{"compound": "Ta3Al5", "space_group": "P4/mmm", "method": "PET-OMAD-S (machine-learned potential)", "heat of formation [eV per atom]": -0.22}
{"compound": "pre-perovskite PbTiO3", "space_group": "I4/m", "system": "+1.2% biaxial strain in the (001) plane", "method": "r²SCAN", "strain along the (001) plane normal [%]": -0.612}
{"compound": "PtPb", "space_group": "P63/mmc", "system": "+0.5% biaxial strain in the (10-10) plane", "method": "GGA-PBE", "DOS near E_F (about ±0.2 eV) [states/eV per atom]": 0.525, "⟨v_F⟩ [10⁵ m/s]": 7.424, "energy relative to the unstrained structure [meV per atom]": 0.473, "⟨σ_∥⟩ (tension positive) [GPa]": 0.644}
{"compound": "Rb2PbCuBr6", "space_group": "Fm-3m", "method": "PET-OMat-S (machine-learned potential)", "polycrystalline P-wave velocity [km/s]": 2.778, "polycrystalline transverse sound velocity [km/s]": 1.295, "Debye temperature from elastic wave velocities [K]": 134.1}
{"compound": "Cd6S3Se2Te", "space_group": "P4/mmm", "system": "at 8 GPa", "method": "LDA", "remark": "doubtful", "DOS near E_F (about ±0.4 eV) [states/eV per atom]": 0.165}
{"compound": "Ga7N2P5", "space_group": "R3m", "method": "LDA", "V/N [Å^3/atom]": 17.3}
{"compound": "BAl3P2As2", "space_group": "Pmm2", "method": "GFN1-xTB (tight binding)", "V/N [Å^3/atom]": 19.1}
{"compound": "CsRbCl2", "space_group": "P-3m1", "system": "+1% biaxial strain in the (0001) plane", "method": "GGA-PBEsol", "a-axis lattice constant [angstrom]": 4.670, "c [angstrom]": 8.123, "crystallographic density D_x [g/cm3]": 3.131, "mean nearest-neighbour distance [angstrom]": 3.344, "shortest Rb nearest-neighbour distance [angstrom]": 3.312, "maximum first-shell bond length around rubidium [angstrom]": 3.312}
{"compound": "PbCdSTe", "space_group": "R3m", "method": "PET-OMat-S (machine-learned potential)", "V/N [Å^3/atom]": 27.7}
{"compound": "Fe2CoNiB4", "space_group": "Pm", "method": "GGA-PBEsol", "a-axis lattice constant [angstrom]": 3.939, "cell parameter along the b axis [angstrom]": 2.988, "c [angstrom]": 5.204, "crystallographic density D_x [g/cm3]": 7.391, "mean nearest-neighbour distance [angstrom]": 1.945, "lattice parameter β (conventional cell) [°]": 90.57}
{"compound": "Co2Pd5Cu21", "space_group": "P4/mmm", "method": "GGA-PBE", "V/N [Å^3/atom]": 12.6}
{"compound": "LaBiAl2O6", "space_group": "R32", "system": "+1.5% biaxial strain in (0001), no Poisson relaxation", "method": "revPBE+D3(BJ)", "calculated bandgap energy [eV]": 2.33}
{"compound": "Pb2SnTiO6", "space_group": "Pm", "method": "r²SCAN", "calculated minimum vertical band gap [eV]": 2.440}
{"compound": "SrCaHfTaO6", "space_group": "I-4", "method": "r²SCAN", "DOS near E_F (about ±0.2 eV) [states/eV per atom]": 0.242}
{"compound": "BiVBr6", "system": "sheet, +3% uniaxial strain along the shortest lattice vector, other dimensions fixed", "method": "GGA-PBE", "max. atomic spin moment m_s [Bohr magnetons]": 1.924, "energy relative to the unstrained structure [meV per atom]": 2.390, "2D uniaxial stress σ (positive in tension) [N/m]": 0.509}
{"compound": "BaAl2SnO6", "space_group": "P4/mmm", "method": "MACE-MPA-0 (machine-learned potential)", "remark": "without LO-TO splitting", "highest phonon wavenumber at q = 0 (without LO–TO splitting) [cm-1]": 742}